DFT results

Within r²SCAN, Pt2CuZn (I4/mmm) is found to have an energy of formation of -0.42 eV per atom. A single Cu ↔ Sb site swap in LaCuSb2 (P4/nmm) (charge: 0) was studied in r2SCAN+rVV10, where its energy to exchange two nearby atoms equals 3.55 eV. A carbon dopant on an antimony site in Ba2AgSb (Fm-3m) was studied in r2SCAN+rVV10 with HSE06 band edges, where its unpaired electrons (charge 0) equals 1 and its unpaired electrons (charge -1) equals 0.00. Ba5Bi2O10 (Cc) was studied in r²SCAN, where its volume equals 18.5 Å³ per atom. Within r2SCAN with HSE06 band edges, Sb on Sn's site in Be2SnGeP4 (I-4) (remark: further charges may be stable) is found to have a transition level above valence band (+1/0) of 1.28 eV and a transition level below conduction band (+1/0) of 0.35 eV. The (100) surface of HfZr3N4 (Pm-3m) (ending in Zr2N2 over HfZrN2 and, on the other side, ending in HfZrN2 over Zr2N2) was studied in r²SCAN, where its mean surface energy equals 1.61 J/m² and its mean tensile surface stress averaged over directions equals 3.4 N/m. A promethium dopant on a lithium site in rock-salt lithium hydride was studied in HSE (remark: 4f levels left out), where its transition level above valence band (+2/+1) equals 2.47 eV, its transition level below conduction band (+2/+1) equals 1.50 eV, its transition level above valence band (+1/0) equals 3.24 eV and its transition level below conduction band (+1/0) equals 0.73 eV. The (112) facet of paramelaconite (Cu4O3) (top layer a half-occupied layer of Cu2O2, then Cu2O) was studied in r²SCAN, where its empty surface states below conduction bottom equals 0.25 eV and its tensile surface stress averaged over directions equals 0.7 N/m. Within r²SCAN, the (11-20) facet of NdMgPt (P-62m) (top layer Mg, then 2 Nd) is found to have a work function of 2.91 eV. The (010) facet of Sr3ZnO4 (Cmmm) (top layer SrZnO2, then O and, on the other side, top layer O, then 2 Sr) was studied in r²SCAN, where its mean tensile surface stress averaged over directions equals 0.9 N/m. Within r2SCAN+rVV10, the (10-11) facet of SrHfSb2 (R-3m) (top layer a half-occupied layer of Sr, then Sb) is found to have a surface energy of 0.94 J/m². The (001) facet of CoAl6 (Cmcm) (top layer 2 Al, then Al and, on the other side, top layer Al, then CoAl2) was studied in r²SCAN, where its mean surface energy equals 1.13 J/m² and its mean tensile surface stress averaged over directions equals 3.1 N/m.